## Sb2S2Te (C2/m)
TM results
remark: doubtful: it includes the strain energy of another functional's geometry
energy relative to the R-3m structure: -2.05 meV/atom

## tetragonal SrZrPt2 (P4/mmm)
PET-OMat-S (machine-learned potential) results
elastic constant C44: 24.72 GPa
Poisson's ratio (Hill average): 0.327
longitudinal speed of sound in a polycrystal: 3.479 km/s
transverse speed of sound in a polycrystal: 1.763 km/s
elastic Debye temperature: 209.3 K

## rutile SnO2 (P42/mnm), +3.6% uniaxial strain along [001]
r²SCANh results
calculated smallest direct gap: 2.365 eV
experiment: unstrained SnO2 (rutile, P42/mnm): band gap = 3.5 eV

## hexagonal ordered Sn0.5Ge0.5 (P6_3mc), ε_[0001] = +0.5%, uniaxial
PBEsol+SOC results
density of states within about 0.2 eV of the Fermi level: 0.046 states/eV per atom

## hexagonal ZrO (P-62m)
r²SCAN results
remark: without LO-TO splitting
highest zone-center phonon frequency: 529 cm-1

## trigonal SnCdZnO3 (P-3m1)
DFT-LDA results
density of states within about 0.4 eV of the Fermi level: 0.122 states/eV per atom

## tetragonal SrAuCuSi2 (I-4m2), ε_[001] = -1.6%, uniaxial
GGA-PBEsol results
volume: 18.0 Å³/atom

## orthorhombic TaTi2 (Cmmm)
HISS+SOC results
calculated band gap: 0.00 eV